DFT results

Sc4Au3Ge (R-3m); r²SCAN; Fermi-level density of states g(EF) in the presence of SOC: 0.52 per eV per atom
V₁₂PtAl₃ (Pmmm); r²SCAN; Fermi-level density of states g(EF) in the presence of SOC: 1.10 per eV per atom; E_coh (SOC): 4.74 eV/atom
Mg₅MnPt₆ (Immm); r²SCAN; Fermi-level density of states g(EF) in the presence of SOC: 0.23 per eV per atom; E_coh (SOC): 4.39 eV/atom
Sc₅Bi₄ (I4/m); r²SCAN+rVV10; Fermi-level density of states g(EF) in the presence of SOC: 0.49 per eV per atom